First-principles data

InGaAlN$_3$(100) (space group P2$_1$, monoclinic), 9.8 Å film | PBE0@PBE | electron affinity: 3.46 eV
TlVO3 (space group Pbcm), (010) surface, 11.0 Å film | PBEsol | electron affinity: 4.15 eV
CaTi$_2$O$_5$(010) (space group Pmmn, orthorhombic), 17.6 Å film | HSEsol | electron affinity: 3.39 eV
4H-SiC (space group P63mc), (10-10) surface, 10.7 Å film, hydrogen-capped | HSE06@PBE | electron affinity: 2.03 eV
CaAl$_2$C$_2$(110) (space group P2/m, monoclinic), 5.0 Å film | RPBE | electron affinity: 2.67 eV
orthorhombic CdP$_2$(010), 5.5 Å film | HSE06@PBE | electron affinity: 3.34 eV
zincblende GaSb(110) (space group F$\bar{4}$3m, cubic), 8.8 Å film | HSE06 | electron affinity: 3.72 eV [experiment: electron affinity = 4.06 eV (single crystal, (110) face, photoelectric threshold minus gap)]
NaI, (110)-cut slab, about 11 Å thick, with Rb for the outermost Na | PBEsol | electron affinity: 1.19 eV
C (space group R-3), (10-11) surface, 7.1 Å film, hydrogen-capped | PBEsol | electron affinity: 1.07 eV
In$_2$AlAs$_3$(100) (space group I$\bar{4}$m2, tetragonal), 6.3 Å film | HSE06@PBE | electron affinity: 4.42 eV
KCl, (001)-cut slab, about 12 Å thick, with Au for the outermost K | HSE06 | electron affinity: 5.49 eV
BiInSe3 (space group R3m), sheet, 2 layers | RPBE+D3(BJ) (remark: doubtful) | electron affinity: 4.36 eV
MoSe2, sheet | HSE06@PBE | electron affinity: 3.48 eV
ordered Mg$_{0.5}$Zn$_{0.5}$F$_2$, (100)-cut slab, about 13 Å thick ({110} on the underlying tetragonal axes), with H for the outermost F | PBE | electron affinity: 3.93 eV
ordered In$_{0.5}$Ga$_{0.5}$As$_{0.5}$Sb$_{0.5}$(11$\bar{2}$0) (space group P3m1, trigonal), 6.4 Å film | PBEsol | electron affinity: 4.40 eV
TlAlPAs(11$\bar{2}$0) (space group P3m1, trigonal), 12.3 Å film | r2SCAN | electron affinity: 4.24 eV
m-HfO$_2$(001), 10.5 Å film | PBEsol (remark: doubtful: a label or description may not fit the structure that was computed) | electron affinity: 2.96 eV [experiment: HfO2 (phase not stated): electron affinity = 2.7 eV]
ordered K$_{0.5}$Na$_{0.5}$F(11$\bar{2}$0) (space group R$\bar{3}$m, rhombohedral), 8.7 Å film | PBEsol | electron affinity: 0.99 eV
GaGeTe, 2D sheet | PBE | electron affinity: 4.26 eV
CdBr$_2$, substitutional Ga impurity at the Cd site (GaCd) in a sheet, 1 in 12 | r2SCAN | electron affinity: 4.98 eV
HfZrO4 (space group Pmmn), (010) surface, 3.6 Å film | HSE06@PBE | electron affinity: 1.87 eV
ordered Mg$_{0.5}$Cd$_{0.5}$S$_{0.5}$Te$_{0.5}$(11$\bar{2}$0) (space group P3m1, trigonal), 6.5 Å film | PBEsol | electron affinity: 3.76 eV
β-Si3N4 (space group P63/m), (0001) surface, 7.3 Å film | HSEsol | electron affinity: 3.46 eV [experiment: Si3N4 (amorphous): electron affinity = 2.1 eV]
TiGe$_2$O$_6$(001) (space group C2/c, monoclinic), 5.2 Å film | HSE06 | electron affinity: 4.21 eV